According to r2SCAN meta-GGA, MnRu5 (P2/m) has a calculated band-gap energy of 0.00 eV.

At the HISS level, the (110) surface of AuAlS2 (P2/c) (9.4 Å film) shows a calculated band-gap energy of 2.02 eV.

At the HSE06 hybrid DFT level, a (100) film of CaRuSn (around 9 Å in thickness, indices relative to the ordered structure's axes, outermost Ca exchanged for Sr) shows a calculated band-gap energy of 0.00 eV.

According to HSE06+D3(BJ), a sheet of PdTaF6 (C2/m) (2-layer) has a calculated band-gap energy of 0.00 eV.

According to HISS, HfZr3Mo2Si4 (Amm2) has a calculated band-gap energy of 0.00 eV.

At the r2SCAN meta-GGA level, the (100) surface of Ir8Pt (I4/mmm) (16.3 Å film) shows a calculated band-gap energy of 0.00 eV.

At the HISS level, La5GaSe4 (100) (I4/m) (slab thickness = 14.4 Å) shows a calculated band-gap energy of 0.00 eV.

According to HSE06 hybrid DFT, Hf3Zr2C2N3 (I4mm) has a calculated band-gap energy of 0.00 eV.